trigonal Hf2Se3Te3Ti in P3m1, no. 156, neutral Vac(Te) (site 3 of 3), 36-atom cell, from the pure elements
functional: DFT-LDA
remark: doubtful: it includes the strain energy of another functional's geometry
ΔE_f: 2.78 eV

tetragonal Ga2S2Te in I4_1md, no. 109, Ca(Ga), 25% Ca
functional: DFT (PBEsol)
net magnetic moment of the simulation cell (spin only): 1 μB
maximum spin magnetic moment on a single atom: 0.284 μB

hexagonal CNb2Si in P6_3/mmc, no. 194
functional: AM05
density of states within about 0.4 eV of the Fermi energy: 0.374 states/eV per atom

Nb2Ru, (001) thin film, about 10 Å thick, with Ta for the outermost Nb
functional: HSE06 hybrid DFT
computed energy band gap: 0.00 eV

trigonal Al2As2InN(11-20) surface in P3m1, no. 156, 5.8 Å film
functional: DFT (PBEsol)
surface formation energy: 0.80 J m⁻²

RbYTl2I6 in R3
functional: PET-MAD-S 1.6 (machine-learned potential)
elastic constant C44: 4.19 GPa
largest normal-mode wavenumber at the simulation cell's Brillouin-zone center: 146.0 cm⁻¹
ν (Hill average): 0.406
polycrystalline longitudinal sound velocity: 1.714 km/s
transverse acoustic velocity v_T in polycrystalline form: 0.682 km/s
θ_D from the mean sound velocity: 62.88 K

monoclinic MnNi2S6 in C2/m, no. 12
functional: HISS
net spin moment: 0.33 μB/atom

tetragonal Hf3Ir12Sc in P4/mmm, no. 123, neutral Vac(Ir) (site 4 of 5), 32-atom cell
functional: HISS
density of states within about 0.4 eV of the Fermi energy: 0.518 states/eV per atom

L10 AlTi, Co(Al), 1 in 16
functional: HSE06 hybrid DFT
remark: doubtful: the cells may be in different spin or electronic states, so their differences needn't come from the stated change
density of states within about 0.4 eV of the Fermi energy: 0.460 states/eV per atom

monoclinic Ag5La3Zn6 in C2/m, no. 12, neutral Vac(Zn) (6-fold site), 28-atom cell, from the pure elements
functional: HSE06 hybrid DFT
remark: doubtful: it includes the strain energy of another functional's geometry
ΔE_f: 0.81 eV

trigonal CoRh5(10-10) surface in P-3m1, no. 164, 4.6 Å film
functional: DFT (PBEsol)
density of states within about 0.2 eV of the Fermi energy: 1.769 states/eV per atom
degree of spin polarisation around E_F: -9.47 %
maximum spin magnetic moment on a single atom: 1.881 μB

monoclinic AsIr2SbTe2 in P2_1, no. 4
functional: MACE-MPA-0 (machine-learned potential)
Voigt–Reuss–Hill shear modulus: 76.13 GPa
Hill Young's modulus E_H: 190.8 GPa
largest normal-mode wavenumber at the simulation cell's Brillouin-zone center: 208.5 cm⁻¹
IrAsTe–IrSbTe mixing energy (Pca21 endmembers as reference): 21.07 meV atom⁻¹
ν (Hill average): 0.253
polycrystalline longitudinal sound velocity: 4.633 km/s

LaUAs2 in P4/mmm, (110) surface, 5.9 Å film
functional: HSE06 hybrid DFT
remark: doubtful: it includes the strain energy of another functional's geometry
surface formation energy: 0.59 J m⁻²

hexagonal TeZn in P6_422, no. 181, Nb(Zn), 1 in 12
functional: vdW-DF
net magnetic moment of the simulation cell (spin only): 3 μB
maximum spin magnetic moment on a single atom: 2.440 μB

orthorhombic Co5Ru3 in Cmm2, no. 35
functional: PBEsol+DMFT
maximum long-time d-shell magnetic moment in the paramagnetic phase: 0.579 μB
largest unscreened (instantaneous) d-shell local moment: 1.601 μB

tetragonal NbTi in P4/nmm, no. 129
functional: DFT (PBEsol)
average volume per atom: 17.0 A^3/atom

tetragonal Ca5GaGe2 in I4/mcm, no. 140, neutral Ge(Ga), 32-atom cell, from the pure elements
functional: vdW-DF-cx
remark: doubtful: it includes the strain energy of another functional's geometry
ΔE_f: -0.85 eV

tetragonal Al3GePt4Y2 in P-4m2, no. 115, neutral Al(Pt) (site 2 of 3), 30-atom cell, from the pure elements
functional: r2SCAN meta-GGA
ΔE_f: 1.47 eV

monoclinic Ga3Hf3Zn in C2/m, no. 12
functional: HISS
density of states within about 0.4 eV of the Fermi energy: 0.345 states/eV per atom

AlB2-type BaGa2 in P6/mmm, no. 191, neutral H(i), 24-atom cell, Ba-rich
functional: OFR2
remark: doubtful: it includes the strain energy of another functional's geometry
ΔE_f: -0.33 eV

tetragonal BaGa2Pt2 in I4/mmm, no. 139
functional: r²SCAN+SOC
density of states within about 0.4 eV of the Fermi energy: 0.508 states/eV per atom

tetragonal AsGaIn2Sb2(100) surface in I-4m2, no. 119, 4.4 Å film
functional: mBEEF
conduction band minimum below the vacuum level: 4.07 eV

cubic CaF2(311) surface in Fm-3m, no. 225, 11.4 Å film
functional: HSE06 hybrid DFT
ionization energy: 8.76 eV
experiment: CaF2 (Fm-3m): ionisation energy = 11.96 eV (printed as work function, counted from valence band top)

tetragonal Al2Cu4MnZn in P4/mmm, no. 123, neutral Vac(Mn), 32-atom cell
functional: DFT (PBEsol)
mean radial displacement of the defect's first coordination shell (positive outward): -0.042 angstrom
displacement d_max of the most displaced host atom: 0.064 angstrom

Sr3Ca5Ni2S12 in R32
functional: HSE06 hybrid DFT
m_e*: 0.50 m0

trigonal Ge6PbSi5 in P3m1, no. 156
functional: DFT (PBEsol)
density of states within about 0.4 eV of the Fermi energy: 0.183 states/eV per atom

rhombohedral Au5In in R32, no. 155, Al(In), 1 in 4
functional: TPSS
remark: doubtful
density of states within about 0.4 eV of the Fermi energy: 0.323 states/eV per atom

RhNi2Al3 in P4/mmm
functional: HSE06 hybrid DFT
density of states within about 0.4 eV of the Fermi energy: 0.264 states/eV per atom

rhombohedral Al3GaPSb3 in R3m, no. 160, neutral Vac(Al) (site 2 of 3), 32-atom cell
functional: N12
density of states within about 0.4 eV of the Fermi energy: 0.253 states/eV per atom

hexagonal Al3Cu3Ni2(10-10) surface in P-62m, no. 189, 11.2 Å film
functional: DFT (PBEsol)
surface formation energy: 2.10 J m⁻²

orthorhombic Ca2N3V in Cmc2_1, no. 36, neutral native vanadium interstitial, 36-atom cell, from the pure elements
functional: DFT (PBEsol)
ΔE_f: 2.87 eV

tetragonal Pd3Pt5(110) surface in P4/mmm, no. 123, 5.9 Å film
functional: r2SCAN meta-GGA
average nearest-neighbor distance: 2.717 angstrom
geometric slab thickness excluding atomic radii: 4.097 angstrom
minimum interatomic distance: 2.684 angstrom